Calculated properties

Li4CaCdO4 in P-3m1 was studied in r2SCAN+rVV10, where its mean atomic volume equals 10 Å^3/atom.